Computed values

| compound | symmetry | method | N_v*K* (holes, G_0W_0) | minimum directional hole effective mass (G₀W₀) [m0] | assured hole complexity factor (G0W0) | assured hole density-of-states effective mass (G0W0) [m0] |
|---|---|---|---|---|---|---|
| InCdAgS₃ | Cm | G₀W₀@r²SCAN | 5.6 | 0.33 | 4.3 | 2.29 |